Simulation summary

[PBEsol] ordered Rb0.5K1.5S [P-4m2]: hole effective mass mh* harmonically averaged over directions = 2.723 m0, G_VRH = 9.17 GPa, Young's modulus (Voigt–Reuss–Hill average) = 23.75 GPa, C11 = 31.27 GPa, C12 = 15.17 GPa
[PBEsol] Ga2Ag2SeTe3 [C2] (remark: doubtful: the gap is so narrow that the bands may be inverted): hole effective mass mh* harmonically averaged over directions = 0.078 m0
[MS-B86bl] CaPbCdO2Cl2 [Cm] (remark: doubtful): hole effective mass mh* harmonically averaged over directions = 1.170 m0
[PBEsol] OsIn3 [P42/mnm]: hole effective mass mh* harmonically averaged over directions = 0.917 m0
[r2SCAN] Zn2Ag4Si2Se3S5 [P1]: hole effective mass mh* harmonically averaged over directions = 0.768 m0, largest normal-mode wavenumber at the simulation cell's Brillouin-zone center = 511.2 1/cm, excess enthalpy over a mechanical mixture of Pmn21 Ag2ZnSiS4 and Pmn21 Ag2ZnSiSe4 = -0.243 meV atom⁻¹
[LDA] Zn2CdMg2Se5 [I-4m2]: hole effective mass mh* harmonically averaged over directions = 0.307 m0
[r2SCAN] ordered Rb0.5Na2.5P [P3m1]: hole effective mass mh* harmonically averaged over directions = 0.987 m0
[PBEsol] Li2RbCsBrCl3 [Cm] (remark: doubtful): hole effective mass mh* harmonically averaged over directions = 2.033 m0